First-principles data

Substitutional copper on the titanium site (Cu_Ti) in antiferrodistortive strontium titanium trioxide (net spin 1 μB at charge +2 and 0 μB at charge +1) was studied in HISS (remark: a lower electronic state was found; the carrier changes its orbital on the way; depends on the cell's size; may include a distortion of the host itself; from an extrapolated curve; such barriers missed their lab check, and real ones can be far lower), where its classical thermal barrier for hole capture from the 1D configuration-coordinate model, starting charge state +1 equals 0.11 eV.
Within HISS, substitutional antimony on the hafnium site (Sb_Hf) in hafnium(IV) silicate (I4_1/amd) (net spin 0 μB at charge +1 and 1 μB at charge 0) (remark: one charge is never the lowest (negative U); from an extrapolated curve; such barriers missed their lab check, and real ones can be far lower) is found to have an electron capture barrier E_b (classical, CCD, initial charge state q = +1) of 1.10 eV.
Within HSE, W on Hf's site in HfO2 (Pca21) (net spin 1 μB at charge -5 and 0 μB at charge -6) (remark: one charge is never the lowest (negative U); the same atoms are lower as another defect; an unsure charge correction; such barriers missed their lab check, and real ones can be far lower) is found to have an electron capture barrier E_b (classical, CCD, initial charge state q = -5) of 0.29 eV and an electron capture barrier from Marcus theory (initial charge state -5) of 0.15 eV.
Substitutional tellurium on the oxygen site (Te_O) in bixbyite diindium trioxide (net spin 0 μB at charge +2 and 1 μB at charge +1) was studied in HISS (remark: one charge is never the lowest (negative U); the host also self-traps holes; such barriers missed their lab check, and real ones can be far lower), where its classical thermal barrier for hole capture from the 1D configuration-coordinate model, starting charge state +1 equals 0.47 eV.
Within HSE, a pair made of a manganese interstitial defect and gold at a substitutional site (Mn_i–Au_Si) in elemental silicon (net spin 4 μB at charge 0 and 5 μB at charge -1) (remark: from an extrapolated curve; such barriers missed their lab check, and real ones can be far lower) is found to have a classical thermal barrier for hole capture from the 1D configuration-coordinate model, starting charge state -1 of 1.39 eV.
Co on B's site in BN (F-43m) (net spin 1 μB at charge +1 and 2 μB at charge 0) was studied in DD-r2SCAN (remark: from an extrapolated curve; such barriers missed their lab check, and real ones can be far lower), where its classical thermal barrier for hole capture from the 1D configuration-coordinate model, starting charge state 0 equals 0.38 eV.
Substitutional vanadium on the zirconium site in baddeleyite (zirconium(IV) oxide) (net spin 2 μB at charge -1 and 3 μB at charge -2) was studied in HSE (remark: such barriers missed their lab check, and real ones can be far lower), where its electron capture barrier E_b (classical, CCD, initial charge state q = -1) equals 0.02 eV and its electron capture barrier from Marcus theory (initial charge state -1) equals 0.02 eV.
A pair made of a hydrogen interstitial defect and substitutional oxygen on the nitrogen site (H_i–O_N) in gallium mononitride (net spin 0 μB at charge +2 and 1 μB at charge +1, in a metastable form at charge +2) was studied in HSE (remark: one charge is never the lowest (negative U); the pair isn't bound at some charges; such barriers missed their lab check, and real ones can be far lower), where its classical thermal barrier for hole capture from the 1D configuration-coordinate model, starting charge state +1 equals 1.17 eV.